At the r2SCAN+rVV10 level, PbNa4Ge2Se6 (C2, #5) shows a Bader partial charge averaged over Na sites of 0.86 e, a Bader partial charge averaged over Pb sites of 0.98 e, a Bader partial charge averaged over Ge sites of 0.81 e and a Bader partial charge averaged over Se sites of -1.00 e. At the r2SCAN+rVV10 level, K8CaTe6 (I-42m) shows a Bader partial charge averaged over K sites of 0.77 e, a Bader partial charge averaged over Ca sites of 1.46 e and a Bader partial charge averaged over Te sites of -1.27 e. At the r²SCAN level, AgTeSe2 (I4/mmm, #139) shows a Bader partial charge averaged over Ag sites of 0.32 e, a Bader partial charge averaged over Te sites of 0.26 e and a Bader partial charge averaged over Se sites of -0.29 e. According to r²SCAN, Cu4Pd8Ca (I4/mmm, #139) has a Bader partial charge averaged over Ca sites of 1.44 e, a Bader partial charge averaged over Pd sites of -0.26 e and a Bader partial charge averaged over Cu sites of 0.16 e. According to r²SCAN, Y2Pd4ZnGe3 (P-4m2) has a Bader partial charge averaged over Y sites of 1.80 e, a Bader partial charge averaged over Pd sites of -0.86 e, a Bader partial charge averaged over Zn sites of 0.21 e and a Bader partial charge averaged over Ge sites of -0.13 e. According to r²SCAN, Ag4YCa3 (P4/mmm, #123) has a Bader partial charge averaged over Ca sites of 1.34 e, a Bader partial charge averaged over Y sites of 1.60 e and a Bader partial charge averaged over Ag sites of -1.40 e. According to r²SCAN, SnSc3B (Pm-3m, #221) has a Bader partial charge averaged over Sc sites of 1.52 e, a Bader partial charge averaged over Sn sites of -2.08 e and a Bader partial charge averaged over B sites of -2.48 e. At the r2SCAN+U+rVV10 level, MoN2F5 (Immm, #71) shows a Bader partial charge averaged over Mo sites of 3.00 e, a Bader partial charge averaged over N sites of 0.01 e and a Bader partial charge averaged over F sites of -0.60 e.